DFT results

| formula | space group | case | theory | remark | extrinsic diffusion activation energy (fixed vacancy concentration) [eV] |
|---|---|---|---|---|---|
| orthorhombic iridium monosilicide (IrSi) | Pnma, orthorhombic | Al diffusion via vacancies, substitutional on the Si site, paired with a Si vacancy, b < a < c setting | PBEsol on r²SCAN geometries | the same calculation in r2SCAN missed its lab check | 1.07 |
| hexagonal titanium diboride (TiB2) | P6/mmm, hexagonal | Cd diffusion via vacancies, occupying the Ti lattice site, associated with a missing Ti atom | RPBE on r²SCAN geometries | the same calculation in r2SCAN missed its lab check; may not be converged with the cell's size | 5.11 |
| orthorhombic rhodium silicide (RhSi) | Pnma, orthorhombic | In diffusion via vacancies, substitutional on the Si site, paired with a Si vacancy, b < a < c setting | optB86b-vdW on r²SCAN geometries | the same calculation in r2SCAN missed its lab check | 0.92 |
| cubic RuTi | Pm-3m, cubic | Si diffusion via vacancies, occupying the Ti lattice site, associated with a missing Ti atom | r²SCAN | this method missed its lab check; an upper bound | 2.73 |
| MoP | P-6m2 | In migration by the vacancy mechanism, on P's site, paired with a vacancy of P | RPBE on r²SCAN geometries | the same calculation in r2SCAN missed its lab check | 1.77 |
| cubic AlOs | Pm-3m, cubic | Zn diffusion via vacancies, occupying the Os lattice site, associated with a missing Os atom | PBEsol on r²SCAN geometries | the same calculation in r2SCAN missed its lab check; an upper bound | 2.88 |
| trigonal tantalum hemicarbide (Ta2C) | P-3m1, trigonal | Cd diffusion via vacancies, occupying the Ta lattice site, associated with a missing Ta atom | PBEsol on r²SCAN geometries | the same calculation in r2SCAN missed its lab check | 2.82 |
| trigonal divanadium nitride (V2N) | P-31m, trigonal | Pd diffusion via vacancies, occupying the V lattice site, associated with a missing V atom | RPBE on r²SCAN geometries | the same calculation in r2SCAN missed its lab check | 2.22 |
| cubic zirconium nitride (ZrN) | Fm-3m, cubic | Be diffusion via vacancies, occupying the N lattice site, associated with a missing N atom | RPBE on r²SCAN geometries | the same calculation in r2SCAN missed its lab check | 3.03 |
| hexagonal palladium silicide (Pd2Si) | P-62m, hexagonal | Fe diffusion via vacancies, occupying the Pd lattice site, associated with a missing Pd atom | RPBE on r²SCAN geometries | the same calculation in r2SCAN missed its lab check; a lower path may be missing | 0.80 |
| NiAl | Pm-3m | Cd migration by the vacancy mechanism, on Ni's site, paired with a vacancy of Ni | RPBE on r²SCAN geometries | the same calculation in r2SCAN missed its lab check; an upper bound | 2.28 |
| hexagonal tungsten carbide (WC) | P-6m2, hexagonal | Cd diffusion via vacancies, occupying the C lattice site, associated with a missing C atom | PBEsol on r²SCAN geometries | the same calculation in r2SCAN missed its lab check; an upper bound | 2.42 |
| cubic rhodium aluminide (RhAl) | Pm-3m, cubic | Pt diffusion via vacancies, occupying the Al lattice site, associated with a missing Al atom | PBEsol on r²SCAN geometries | the same calculation in r2SCAN missed its lab check; an upper bound | 2.63 |
| cubic hafnium carbide (HfC) | Fm-3m, cubic | Sb diffusion via vacancies, occupying the C lattice site, associated with a missing C atom | RPBE on r²SCAN geometries | the same calculation in r2SCAN missed its lab check | 3.43 |
| cubic titanium carbide (TiC) | Fm-3m, cubic | Os diffusion via vacancies, occupying the Ti lattice site, associated with a missing Ti atom | optB86b-vdW on r²SCAN geometries | the same calculation in r2SCAN missed its lab check; a lower path may be missing | 5.63 |
| HfB2 | P6/mmm | Cr migration by the vacancy mechanism, on Hf's site, paired with a vacancy of Hf | PBEsol on r²SCAN geometries | the same calculation in r2SCAN missed its lab check; may not be converged with the cell's size | 5.43 |